Simulation summary

Q: What does one-shot HSE06 on r²SCAN+rVV10 orbitals and geometries give for the 7-cation-layer α-Al₂O₃(0001) slab (corundum, R3̄c) in vacuum (orientation referred to a 4.8 × 4.8 × 13.0 Å cell, 2×2 in-plane repeat, clean slab, 2 Ca replacing Al and 1 O vacancy per 78 Å² lateral cell, dopants in the second cation plane) (remark: the same calculation in r2SCAN+rVV10 missed its lab check; includes a lasting rearrangement of the host with the dopants in the middle)?
A: The Ca segregation energy from the middle of the slab, negative values favourable is -0.837 eV per Ca.

Q: What does one-shot HSE06 on r²SCAN+rVV10 orbitals and geometries give for a free-standing ZrO₂ slab (parent phase: polar orthorhombic Pca21, orientation: (100), cation layers: 6) (polar c direction, nothing adsorbed, each 51 Å² 1×2 cell with 1 O vacancy and 1 Ca in place of Zr, Ca in the top cation plane) (remark: the same calculation in r2SCAN+rVV10 missed its lab check; the doped film is only metastable; the doped film is only metastable with the dopants in the middle; includes a rearrangement of a face with the dopants in the middle)?
A: The Ca segregation energy from the middle of the slab, negative values favourable is -1.143 eV per Ca.